Calculated properties

Task: estimate the r²SCAN+D3(BJ)-ATM result for Ba replacing Rb (Ba_Rb) in Rb2TeO2F4 (I4/m, no. 87) (on 1 of 8 sublattice sites).
Answer: ΔE_sub -1.38 eV

Task: estimate the HSE06 result for Se replacing S (Se_S) in RaS2 (C2/c, no. 15) (on 1 of 16 sublattice sites).
Answer: calculated maximum gap around the Fermi energy 2.641 eV and calculated energy gap between occupied and unoccupied states 2.641 eV

Q: What does EV93 give for a neutral Cl vacancy (3-fold site) in RbCa2Cl5 (Immm) (32-atom cell)?
A: The total magnetization of the cell is 1.03 μ_B and the largest on-site spin moment is 0.054 μ_B.

Q: What does r²SCAN give for the neutral As vacancy (V_As) in Ba2HgAsSb (P-1, no. 2) (supercell of 30 atoms)?
A: The maximum host-atom displacement is 0.690 Å.

Q: What does HSE06 give for Zr replacing W (Zr_W) in tungsten digermanide (I4/mmm, no. 139) (on 1 of 9 sublattice sites)?
A: The electronic density of states near the Fermi level (within about 0.4 eV) is 0.214 states/eV per atom.

Task: estimate the optB88-vdW result for a (0 0 1) slab of nickel metasilicate (C2/c, no. 15) (4.9 Å thick).
Answer: magnetization M 0.40 μ_B/atom

Task: estimate the SevenNet-0+D3(BJ) (machine-learned potential) result for the (001) surface of Ba2Si3O8 (P21/c) (13.9 Å film).
Answer: surface energy σ 1.17 J/m^2

Task: estimate the r²SCAN+SOC result for a neutral Mo vacancy (site 3 of 3) in NbMo5 (C2/m) (36-atom cell, Nb-rich) (remark: doubtful: it includes the strain energy of another functional's geometry).
Answer: formation energy E_f 3.66 eV

Task: estimate the PBEsol result for a (10-10) slab of La3PdSn3Ge2 (P-62m, no. 189) (6.6 Å thick).
Answer: electronic density of states near the Fermi level (within about 0.2 eV) 0.582 states/eV per atom

Task: estimate the r²SCAN result for In replacing Cd (In_Cd) (site 1 of 3) in Cd3Zn5Se4Te4 (Cm, no. 8) (on 1 of 9 sublattice sites).
Answer: lattice constant a 7.409 Å, b-axis lattice constant 4.277 Å, length of lattice vector c 28.45 Å, mean distance between the dopant and its 4 nearest neighbours 2.769 Å and change in average atomic volume 0.546 %

Task: estimate the HSE06 result for the (110) surface of Cs2GeBr6 (Fm-3m) (11.3 Å film).
Answer: calculated Eg^dir 2.248 eV

Task: estimate the BLYP result for Nb replacing Mo (Nb_Mo) (next to 1 Mo and 7 Ta) in Ta4Mo3 (R3m, no. 160) (on 1 of 12 sublattice sites) (remark: doubtful: it includes the strain energy of another functional's geometry).
Answer: ΔE_sub 0.36 eV

Task: estimate the MACE-MPA-0 (machine-learned potential) result for BaCaAs2 (P-6m2, no. 187).
Answer: stiffness matrix element C44 22.05 GPa, Hill-averaged Poisson ratio 0.255, longitudinal sound speed in the polycrystalline material 3.846 km s⁻¹, isotropic aggregate VS 2.204 km s⁻¹ and Debye temperature derived from elastic moduli 230.1 K

Task: estimate the HISS result for a (1 1 0) slab of Al2PAs (I-42d, no. 122) (5.9 Å thick).
Answer: calculated bandgap energy 1.23 eV

Task: estimate the rVV10 result for Hf2SnSe6 (C2/m, no. 12).
Answer: enthalpy of formation -0.92 eV/atom

Task: estimate the HISS+SOC result for the (001) surface of BiGaO3 (P21/c) (7.5 Å film).
Answer: calculated Eg^dir 4.564 eV